Experimentally, Pb3Nb2O8 (phase not stated) has a band gap of 2.72 eV.
Task: estimate the HSE06 result for Pb₃Nb₂O₈ (R3̄m, no. 166).
Answer: calculated band gap 4.14 eV